DFT results

* tetragonal copper zinc zirconium sulfide Cu<sub>2</sub>ZnZrS<sub>4</sub> (I-42m): GGA-PBEsol (remark: doubtful) CBM effective mass 0.71 m0